[r2SCAN+U] 9R-BaMnO3, (10-11) surface plane, Ba termination above O, from the bulk band edges: E_vac − E_CBM = 2.68 eV
[r2SCAN+U] AgFeV2O7 (No. 2), (001) surface plane, O termination above Ag, from the bulk band edges: E_vac − E_CBM = 5.28 eV
[r2SCAN+rVV10] Tl2CS3 (No. 15), (110) surface plane, Tl termination above S, from the bulk band edges: E_vac − E_CBM = 3.24 eV
[HSE06 hybrid DFT] GdAlO3 (No. 167), (10-14) surface plane, O termination above GdAlO, from the bulk band edges: E_vac − E_CBM = 1.30 eV